First-principles data

According to EAM (force field), the (11-20) surface of FeNi in R-3m (8.8 Å film) has a surface energy of 1.85 J m-2.
At the vdW-DF level, the (100) surface of D022 VAl3 (film thickness 7.5 Å) (remark: doubtful: it includes the strain energy of another functional's geometry) shows a surface energy of 1.81 J m-2.
According to PET-OMAD-S (machine-learned potential), the (010) surface of W2GeSi3 in Amm2 (4.6 Å film) has a surface energy of 2.09 J m-2.
According to GGA-PBEsol, the (110) surface of chalcopyrite Ga2PAs (film thickness 17.7 Å) has a surface energy of 0.81 J m-2.
According to WC, the (10-10) surface of wurtzite ZnS (film thickness 13.1 Å) has a surface energy of 0.55 J m-2.
At the SevenNet-l3i5 (machine-learned potential) level, the (110) surface of zinc-blende CuI (film thickness 19.0 Å) shows a surface energy of 0.10 J m-2.
Experiment gives Co (β (HCP), P63/mmc) a mean surface energy of 2.1 J/m². According to GGA-PBE, the (10-10) surface of hcp Co in P63/mmc (film thickness 6.5 Å) has a surface energy of 2.28 J m-2.
According to r2SCAN meta-GGA, the (100) surface of Y3Au2 in P4/mbm (12.1 Å film) (remark: doubtful: it includes the strain energy of another functional's geometry) has a surface energy of 1.24 J m-2.
According to PET-OMat-S (machine-learned potential), the (101) surface of SrCu2S2 in I4/mmm (film thickness 10.7 Å) has a surface energy of 0.53 J m-2.
According to GGA-PBEsol, the (001) surface of MnP-type CrP (film thickness 8.8 Å) (remark: doubtful) has a surface energy of 2.66 J m-2.
According to GGA-PBE, the (100) surface of HfVNiSi2 in I-4m2 (film thickness 3.7 Å) (remark: doubtful: it includes the strain energy of another functional's geometry) has a surface energy of 1.86 J m-2.
According to GGA-PBE, the (11-20) surface of Na3Ag2Cl5 in R-3m (film thickness 8.1 Å) has a surface energy of 0.25 J m-2.
According to GGA-PBE, the (10-10) surface of L11 PtCu in R-3m (film thickness 6.3 Å) has a surface energy of 1.79 J m-2.
At the r2SCAN meta-GGA level, the (11-20) surface of InGaTe2 in R-3m (film thickness 8.6 Å) (remark: doubtful: it includes the strain energy of another functional's geometry) shows a surface energy of 0.26 J m-2.
According to DFT-LDA, the (100) surface of GeSiO4 in Pmn21 (film thickness 5.6 Å) (remark: doubtful: it includes the strain energy of another functional's geometry) has a surface energy of 1.72 J m-2.
According to MACE-MPA-0 (machine-learned potential), the (100) surface of Cd2SSe in Pmn21 (4.2 Å film) has a surface energy of 0.23 J m-2.
As measured, Si3N4 (phase not stated) has a mean surface energy of 1.8 J/m² (clean powder). According to r2SCAN meta-GGA, the (0001) surface of beta-Si3N4 (film thickness 7.3 Å) has a surface energy of 3.03 J m-2.
According to SevenNet-l3i5 (machine-learned potential), the (110) surface of rock-salt BaSe in Fm-3m (18.9 Å film) has a surface energy of 0.54 J m-2.
At the SevenNet-l3i5 (machine-learned potential) level, the (100) surface of HfZrTi2N4 in I4/mmm (film thickness 8.8 Å) shows a surface energy of 1.36 J m-2.
At the GGA-PBEsol level, the (110) surface of cubic Mg2Si (film thickness 4.5 Å) (remark: doubtful: it includes the strain energy of another functional's geometry) shows a surface energy of 0.81 J m-2.
According to DFT-LDA, the (11-20) surface of GaVC2 in R3m (film thickness 9.8 Å) (remark: doubtful: it includes the strain energy of another functional's geometry) has a surface energy of 2.17 J m-2.
According to GGA-PBE, the (11-20) surface of GaAlN2 in P3m1 (7.9 Å film) has a surface energy of 1.91 J m-2.
At the PBE+D3(BJ) level, the (010) surface of GaAl3As3Sb in Cm (film thickness 4.1 Å) (remark: doubtful: it includes the strain energy of another functional's geometry) shows a surface energy of 0.75 J m-2.
At the GGA-PBEsol level, the (110) surface of Mn2ZnAl in P4/mmm (5.8 Å film) (remark: doubtful: it includes the strain energy of another functional's geometry) shows a surface energy of 2.24 J m-2.